First-principles data

HSE06 run on ZnHf(BO3)2 in R-3 finished: formation enthalpy = -2.64 eV per atom
r2SCAN run on V3Cr3C in Fd-3m, (331)-oriented surface, spin polarisation off finished: surface energy γ = 3.32 J/m2
r2SCAN run on Ni6CuZnN2 in Pm-3m finished: bulk elastic modulus = 220 GPa
r2SCAN run on Ta10C9 in R-3m finished: bulk elastic modulus = 324 GPa
r2SCAN run on IrGe4 in P3121 finished: modulus of rigidity (G) = 69 GPa, Young modulus = 174 GPa
the RPA on parting layers (on PBEsol's orbitals, with r²SCAN+rVV10's spacing and relaxation) run on TlGaO2(OH)2 in Cm finished: RPA exfoliation energy = 62.5 meV/Å^2
HSEsol run on Cd16Zn16OTe31 in Cmm2 finished: theoretical band gap E_g = 1.24 eV
r²SCAN+rVV10 run on AlV(P2O7)2 in P-1 finished: volume = 12.0 Å3/atom
PBEsol run on VW4Ge2Si in I4/mcm, (210)-oriented surface finished: surface energy γ = 2.42 J/m2
r²SCAN+rVV10 run on Ba2CaMoO6 in I4/m finished: net magnetization = 0.00 Bohr magnetons per atom
HSE06 run on Y2SeS2 in Ibca finished: theoretical minimum direct band gap = 2.82 eV, theoretical fundamental gap including spin–orbit effects = 2.79 eV
r2SCAN run on Fe2Al in P-3m1 finished: volume = 12.3 Å3/atom
r2SCAN run on Ni8Si in I4/mmm finished: net magnetization = 0.43 Bohr magnetons per atom
HSE06 run on InI in Fm-3m finished: theoretical band gap E_g = 1.86 eV
r2SCAN run on Ac2ThV2N6 in I4/mmm (remark: the magnetic order is undecided) finished: maximum on-site magnetic moment = 0.14 Bohr magnetons, saturation magnetization = 0.00 T, magnitude of the spin polarisation of the Fermi-level density of states = 0.00 %, magnetic energy difference ΔE = E_other − E_FM (lowest-energy other order) = -2.8 meV per magnetic atom
r2SCAN run on Sc2Ni in Fd-3m finished: formation enthalpy = -0.32 eV per atom